Computed values

amorphous InGaZnO4 of low density (5.53 g/cm³), O atom (bonded to 2 Ga and 1 Zn; 3.38 Å from the defect) at an O vacancy holding one H (charge +1; as H on metal; the missing O was bonded to 1 Ga and 3 Zn; nearest metals Ga at 1.9 Å, Zn at 2.1 Å, Zn at 2.7 Å, Zn at 3.3 Å and Zn at 3.4 Å) by HSE06 on r2SCAN geometries (remark: such values missed their lab check; a learned potential made the glass) → ¹⁷O C_Q 5.58 MHz
(101)-oriented α-cristobalite SiO2 with 4.9 × 10¹⁴ surface F atoms/cm², surface Si atom (bonded to 4 O; 2.9 Å below the surface's top heavy atom; one of 4 alike) by r2SCAN+rVV10 → d_min(Si–O) 1.61 angstrom, max. Si-O bond distance 1.62 angstrom